Calculated properties

r2SCAN gives the Al adatom on the Ca-terminated C15 Al2Ca(100) surface (bulk-truncated surface, most stable termination) (remark: this method missed its lab check on pure metals' adatoms; uses lower magnetic states in which it wasn't relaxed; this ideal face wouldn't be stable in equilibrium) a migration barrier (along the slower of two perpendicular surface axes) of 0.92 eV, an activation energy of diffusion, formation plus migration (along the slower of two perpendicular surface axes, stoichiometric crystal at 300 °C) of 1.18 eV, a migration barrier (along the faster of two perpendicular surface axes) of 0.81 eV and an activation energy of diffusion, formation plus migration (along the faster of two perpendicular surface axes, stoichiometric crystal at 300 °C) of 1.08 eV.